Simulation summary

| Formula | Space group | System | Functional | Remark | Result | measured |
|---|---|---|---|---|---|---|
| RbInI4O12 | C2, monoclinic | - | DFT-r2SCAN | doubtful | harmonic mean of the directional hole effective masses 3.023 m_0 | - |
| RhSnS | P21/c, monoclinic | - | DFT-PBEsol | - | median of the energy distribution of optical transitions 2.217 eV | - |
| Ag6BiSbTe4Se4 | P1, triclinic | - | MVS | - | calculated Eg 0.00 eV | - |
| Ge3STe2 | Cm, monoclinic | - | DFT-PBEsol | - | volume per atom 23.9 A^3/atom | - |
| Ag2LiSbTe4 | I-42m, tetragonal | - | DFT-r2SCAN | - | elastic stiffness coefficient c33 41.96 GPa; elastic stiffness coefficient c44 15.83 GPa; polycrystalline Poisson's ratio ν (Hill average) 0.348; polycrystalline longitudinal elastic wave velocity vl 2.901 km/s; transverse acoustic velocity vT in polycrystalline form 1.402 km/s; elastic Debye temperature θD 145.9 K | - |
| PdAgZnCd | F-43m, cubic | - | DFT-HSE06 | - | calculated Eg 0.00 eV | - |
| anti-CdI2-type Ti2O | - | +0.5% uniaxial strain parallel to [0001] | DFT-r2SCAN | - | volume per atom 12.2 A^3/atom | - |
| chalcopyrite CdSnAs2 | I-42d | -1.5% biaxial strain in the (110) plane | DFT-PBEsol | - | strain energy 4.177 meV per atom; avg. in-plane stress (+ = tension) -1.519 GPa | - |
| Co5PdNi2 | R3m, rhombohedral | pressurized to 10 GPa | DFT-PBEsol | - | N(E) within ~0.2 eV of EF 1.154 states/eV per atom; spin polarization near the Fermi level -71.34 %; highest spin moment of any atom 1.738 Bohr magnetons | - |
| CuCo4NiGa2 | R-3m, rhombohedral | - | DFT-PBEsol | - | volume per atom 11.0 A^3/atom | - |
| W2CoIr | Pmma | -0.75% biaxial strain in the (010) plane | DFT-r2SCAN | - | N(E) within ~0.4 eV of EF 0.733 states/eV per atom; strain energy 3.366 meV per atom; avg. in-plane stress (+ = tension) -4.989 GPa | - |
| Ta4RhIn | I422, tetragonal | - | DFT-r2SCAN | doubtful: the cell is unstable against strain in DFT | elastic stiffness coefficient c11 230.0 GPa; elastic stiffness coefficient c12 218.6 GPa; elastic stiffness coefficient c13 155.8 GPa; elastic stiffness coefficient c33 303.3 GPa; elastic stiffness coefficient c44 -26.59 GPa | - |
| Pb7SiC4 | P3m1 | - | DFT-HSE06 | - | calculated Eg 0.00 eV | - |
| Co21B6Sn2 | Fm-3m, cubic | - | DFT-r2SCAN | - | unit-cell parameter a 10.51 Å; density 8.801 g/cm³; mean nearest-neighbour distance 2.122 Å | a = 10.601 Å (Cr23C6 type (tau)) |
| HfZr3O8 | P1, triclinic | - | DFT-r2SCAN | - | maximum first-shell bond length around oxygen 2.271 Å | - |
| TiFeAl | I4mm, tetragonal | - | SevenNet-l3i5 (machine-learned potential) | doubtful: it relaxed to a cell whose proportions differ from the given one's by over 8% | bulk modulus B0 150 GPa | - |
| ScInAl2O6 | Cm, monoclinic | - | DFT-r2SCAN | - | lowest zone-center optical phonon frequency (negative if imaginary) 97.01 cm-1; relative permittivity εr (electronic contribution, averaged over directions) 3.709; long-wavelength refractive index n∞ averaged over polarisation directions 1.926 | - |
| WMoRuCo5 | C2, monoclinic | -2.4% uniaxial strain parallel to [010] | r2SCAN+rVV10 | - | N(E) within ~0.4 eV of EF 0.842 states/eV per atom | - |
| K2MoOCl5 | I4mm, tetragonal | - | MACE-MPA-0 (machine-learned potential) | - | lowest zone-center optical phonon frequency (negative if imaginary) -46.05 cm-1 | - |
| C14H18Br2At2N2 | P-1 | - | DFT-r2SCAN | - | calculated Eg 2.68 eV | - |
| Ti7Sn | I4/mmm, tetragonal | lattice parameters set to V7Sn values | DFT-HSE06 | - | bulk modulus B0 230 GPa | - |
| Ag2ZnGa2S5 | Cm | - | DFT-r2SCAN | - | min. Ag–1NN distance 2.505 Å; maximum first-shell bond length around silver 2.556 Å | - |
| MgCdZn2O4 | P3m1 | - | r2SCAN+rVV10 | doubtful: it includes the strain energy of another functional's geometry | formation energy -1.85 eV atom⁻¹ | - |
| Os4Si3Ge3 | C222 | - | PET-OMat-S+D3(BJ) (machine-learned potential) | - | formation energy -0.26 eV atom⁻¹ | - |
| CoNi5Al | I4mm, tetragonal | - | DFT-PBEsol | - | magnetic moment per atom 0.53 Bohr magnetons per atom | - |
| InGaNSb | P3m1, trigonal | - | optB88-vdW | - | N(E) within ~0.2 eV of EF 0.286 states/eV per atom | - |
| Ti2S | P63/mmc | - | DFT-PBEsol | - | elastic stiffness coefficient c33 290.2 GPa; elastic stiffness coefficient c44 97.72 GPa; polycrystalline Poisson's ratio ν (Hill average) 0.269; polycrystalline longitudinal elastic wave velocity vl 7.183 km/s; transverse acoustic velocity vT in polycrystalline form 4.039 km/s; elastic Debye temperature θD 536.3 K | - |
| RbAlF4 | P4/mbm | - | DFT-PBEsol | - | relative permittivity εr (electronic contribution, averaged over directions) 2.105; long-wavelength refractive index n∞ averaged over polarisation directions 1.451; optical anisotropy Δn (ne − no) -0.013 | - |
| ZrSn5Ga2O2 | Amm2, orthorhombic | - | DFT-HSE06 | doubtful | N(E) within ~0.2 eV of EF 0.268 states/eV per atom | - |
| Fe6CoNi5 | P2/m | at 9 GPa | DFT-r2SCAN | - | magnetic moment per atom 1.76 Bohr magnetons per atom | - |
| AgCu2MnSe4 | Fmm2, orthorhombic | - | OFR2 | - | N(E) within ~0.4 eV of EF 0.687 states/eV per atom; spin polarization near the Fermi level 26.66 %; highest spin moment of any atom 3.419 Bohr magnetons | - |
| MoSe2 | P-6m2 | at 1 GPa | DFT (LDA) | - | calculated lowest direct band-gap energy E_dir 1.514 eV | MoSe2 (P63/mmc) at ambient pressure: smallest direct gap = 1.42 eV (bulk) |